r2SCAN+rVV10 on rev-vdW-DF2 geometries predicts that an ordered monolayer of the carboxylic acid C12H24O3 (R-COOH → RCOO* + H*, R = 11-hydroxyundecyl, H* on a surface anion) on pristine (0001) face of the α polymorph of Al2O3 (2.56 molecules/nm², 1 per cell) (remark: not checked against measurements) has a ΔE_rxn per molecule (vs uncoated surface + gas, negative if favourable) of -3.11 eV.

HSE06-D3(BJ)//r2SCAN+rVV10 gives the etch step F2(g) → F (on a further Si and a further Si) + F (on the site's neighbour Si), with the surface's Si-Si parted (the first reaction of F2 near the Si-Si back bond of (*Si)2(*SiF)SiF; biaxially strained by +2%) on silicon (100) surface in the 2×1 reconstruction with one fluorine atom at each end of every dimer (1.23 nm² surface cell) (remark: its k-points omit Γ, so the gap may be too wide) a calculated thin-slab bandgap (before the etch step, surface states included) of 1.84 eV, an E_HOMO (slab, before reaction, vs. vacuum) of -7.25 eV, an E_LUMO − E_vac of the slab before reaction of -5.41 eV and a calculated bandgap of the thin slab with surface states in the adsorbed-product configuration of 1.66 eV.

HSE06 on r2SCAN+rVV10 geometries gives t-phase HfO2 (P42/nmc) with 3.12% Ba (cation-site basis) and 1.56% compensating O vacancies (O-site basis) (Hf31BaO63 SQS supercell, one configuration, matched to the polar phase's (001) plane at -1% biaxial strain, own lowest-energy orientation) (remark: not checked against measurements; the tetragonal cell is distorted, and is tetragonal only on average) a calculated bandgap (counting any defect levels) of 5.88 eV.

rev-vdW-DF2 predicts that CCHCHCHCHC* → CHCHCHC* + CHC* on Si-terminated Mo3Si(110) has a C–C distance at the transition state (breaking bond) of 2.51 Å, a rigid-slab imaginary frequency at the first-order saddle point, given as a positive number of 216 cm⁻¹, a Q_ads^TS (Bader, net) of -2.92 e and a zero-point energy contribution to the forward activation barrier of -0.10 eV.

r2SCAN+rVV10 gives a surface O atom (bonded to 5 Mg; 2.1 Å below the adsorbate-free surface's top heavy atom) beside reacted F2 (split into 2 × F (on Mg)) on bare MgO(100) (coverage 0.71 per nm²) (remark: other products may be lower) a smallest bond length d(O–Mg) of 2.05 Å and an O-Mg bond length (max) of 2.09 Å.

r2SCAN with HSE06 band edges predicts that interstitial Al in BN in F-43m (with the pure elements as reservoirs) (remark: a lower state may be missing; the guest may have taken a host atom's site; not checked against measurements) has a defect formation energy with EF halfway between the VBM and CBM of 11.86 eV and a most stable charge state with the Fermi level at midgap of 1 e.

RPBE ΔSCF on r2SCAN+rVV10 geometries gives a Ru atom (in C10H9Ru; bonded to 10 C) of the adsorbed product of the step RuCp2 → C10H9Ru* + H* (RuCp2 dissociates at a C-H bond of a ring) on Ru(0001) slab with an ordered (2×2) overlayer of O adatoms in threefold hcp positions (¼ monolayer) (adsorption density 0.99 nm⁻²) (remark: not checked against measurements; the product may have lower forms; less sure for a transition metal in a compound) a core-level Ru 3d5/2 binding-energy shift (relative to Ru bonded to 10 C in gaseous RuCp2, after adding the adsorbate-free surface's work function) of -0.57 eV.

DFT-PBEsol predicts that the band of the bend of OH bonded to Si (mixed with the Si-O stretch of OH bonded to Si; 3 modes per cell) at the reacting site after the step O-H* + HfCl4 → O-HfCl3* + HCl on alpha-cristobalite SiO2 (101) surface carrying 4.9 × 10¹⁴ single silanols/cm² (cell area 1.6 nm²) (remark: not checked against measurements; the product may have lower forms; less sure, as it couples to atoms that were held) has an IR intensity per cell from the dynamic dipole normal to the surface of 63 km/mol.

r2SCAN+rVV10//PBE0-D3(BJ) predicts that the gas-phase reaction Si3H8 → SiH3SiH2 + SiH3 (remark: not checked against measurements) has a ΔH_rxn at 298 K of 290.4 kJ mol⁻¹.

optB88-vdW//rev-vdW-DF2 predicts that an adlayer of atomic Ti on Si/Ti-terminated C54-TiSi2(131) (axes a < b < c) (surface cell area 1.11 nm²) (remark: not checked against measurements) has a ΔEf per adsorbate at 0.9 nm^-2 vs. Ti(s), mean of 0.27 eV.

transition-state theory on r2SCAN-D4//PBE0-D3(BJ) predicts that the gas-phase reaction B(OEt)3 + NH3 → B(NH2)(OEt)2 + EtOH (remark: not checked against measurements; the barrier from the reactants' complex may be much higher) has a log10 of the effective first-order rate constant in s⁻¹ for 100 Pa of coreactant at 200 °C of -8.3, a log10 of the effective first-order rate constant in s⁻¹ for 100 Pa of coreactant at 300 °C of -6.4 and a log10 of the effective first-order rate constant in s⁻¹ for 100 Pa of coreactant at 400 °C of -5.1.

DFT-r2SCAN predicts that cubic W in #229 (fully relaxed (110)[1-10] shear deformation) (remark: this method missed its lab check) has an ideal shear strength (ISS) taken as the first peak in true stress of 20.6 GPa and a τ_ideal/G of 0.113.

ωB97X-D3(BJ) gives the product complex for NH3 + Si(OCH3)(OSiH3)3 → Si(OH)(OSiH3)3 + CH3NH2 in the gas phase (singlet; second reactant: a molecular model of a methoxy group; surface modeled: silica) an entropy difference ΔS vs. free reactants (298 K, 1 bar) of -155.7 J/(mol K) and a Hirshfeld charge of the first reactant fragment of 0.20 e.

transition-state theory on r2SCAN+rVV10 predicts that the reaction [C2H3O2]* + MoF6 → F* + [C2H3O2]MoF5 at a full inhibitor layer of acetic acid (bound by AcOH + NH2* → C2H3O2* + NH3; 4.3 per nm²) on amorphous Si3N4 film surface with NH2 and NH site densities of 4.3 and 4.3 nm⁻², respectively (cell footprint 1.16 nm², gas pressure set to 10 Pa) (remark: not checked against measurements; from a constrained structure, not a true saddle; its edge-sharing tetrahedra may be unusually reactive; one patch of a glass that a learned potential made; the slab has a lower form; with estimated vibrations) has a lg(r_net / s⁻¹) per site, competing pathways excluded, T = 250 °C of -5.6, a lg(r_net / s⁻¹) per site, competing pathways excluded, T = 400 °C of -4.4 and a lg(r_net / s⁻¹) per site, competing pathways excluded, T = 550 °C of -3.6.

B2GP-PLYP-D3(BJ)//ωB97X-D3(BJ) gives cleavage of the SnCl(OH)–OH bond in gas-phase SnCl(OH)2 (remark: not checked against measurements) a dissociation energy at 0 K of 1.68 eV.

scalar-relativistic CCSD(T) gives an isolated pair of neutral Be and V atoms (lowest electronic state found, relative to the separate atoms) (remark: not checked against measurements) a V(r = 0.07 Å) of 11607.7 eV, a V(r = 0.1 Å) of 6851.2 eV, a V(r = 0.125 Å) of 4822.5 eV, a V(r = 0.15 Å) of 3569.9 eV, a V(r = 0.2 Å) of 2128.8 eV and a V(r = 0.25 Å) of 1346.1 eV.

DFT-HSE06 predicts that polar o-phase Hf0.5Zr0.5O2 (Pca2_1) doped with La on 6.25% of cation sites, with 1.56% of the O sites vacant for charge compensation and a further 3.12% vacant uncompensated (fully relaxed, single Hf15Zr15La2O61 SQS) (remark: not checked against measurements) has a mean static dielectric constant at fixed strain of 23.7, an orientationally averaged ε∞ of 4.97, a low-frequency dielectric constant along [100], the long axis, at constant strain of 20.8, a static dielectric constant along b at fixed strain of 25.0 and a static dielectric constant along the polar c axis at fixed strain of 25.4.

DFT-PBEsol gives Au_6 cluster on the clean Ti-terminated TiN(111) surface (minimum-energy configuration found, non-reacted with the surface) (remark: the same calculation in r2SCAN+rVV10 missed its lab check; includes a change of the slab's own moment; a larger cell may hold a lower, longer shape; the program warned about an electronic state; the slab's magnetism may be an artefact) a detachment energy of one atom to an isolated adatom of 0.16 eV.

HSE06 on r2SCAN geometries gives In-site Fe at the (111) ISF in cubic InSb in #216 (charge state 0) (remark: not checked against measurements; the cell has little or no gap) a segregation energy at the site closest to the fault plane (negative = bound) of -0.019 eV.

PBE0-D3(BJ)//ωB97X-D3(BJ) predicts that dissociative electron ionisation of an isolated MoHF molecule into MoH⁺, atomic fluorine and 2 outgoing electrons (remark: not checked against measurements) has a thermodynamic energy threshold E_thr at 0 K of 12.60 eV.

LAK on r2SCAN geometries predicts that an O atom (bonded to 2 Ga and 1 Zn; 2.80 Å from the defect) at an O vacancy holding one H (charge -1; as H on metal; the missing O was bonded to 2 In and 2 Zn; nearest metals Zn at 1.7 Å, Zn at 1.9 Å, In at 2.7 Å, In at 2.7 Å and Ga at 3.2 Å) in InGaZnO4 (amorphous, quench rate = 270 K/ps) (remark: such values missed their lab check; a learned potential made the glass; metals trap two of the electrons, and in HSE06 such forms are almost never as stable as charge +1; includes a lasting rearrangement of the glass) has a ¹⁷O quadrupole coupling C_Q (eQV_zz/h) of 4.42 MHz.

r2SCAN+rVV10 on rev-vdW-DF2 geometries predicts that an ordered monolayer of the sulfonic acid C6H6O3S (R-SO3H → RSO3* + H*, R = phenyl, H* on a surface anion) on bare monoclinic HfO2(-111) substrate (4.58 molecules/nm², 2 per cell) (remark: this kind of calculation missed its lab check; such changes were mostly too negative) has a WF shift vs. uncoated substrate (flat-band vacuum-level step) of -1.59 eV.

optB88-vdW//rev-vdW-DF2 gives Al(CH3)2Cl/θ-CuAl2(001) (Al termination, Cl precoverage 8.2 nm⁻²) (surface cell area 1.46 nm²) (remark: the same calculation in rev-vdW-DF2 missed its lab check on clean surfaces; the surface itself rearranges) an E_ads (negative if bound) of -0.59 eV.

r2SCAN+rVV10//rev-vdW-DF2 predicts that the reaction Ru(Me-amd)2* → Ru(CH3NC(CH3)NCH2)(Me-amd)* + H* on Al-terminated RuAl(100) (Me-amd: N,N'-dimethylacetamidinate) (remark: this method puts whole depositions too far uphill) has a reaction energy at infinite separation of the adsorbed species of 0.15 eV.